LaPd5 intermetallic (P6/mmm) was studied in r2SCAN+SOC, where its electronic density of states near the Fermi level (within about 0.4 eV) equals 0.668 states/eV per atom.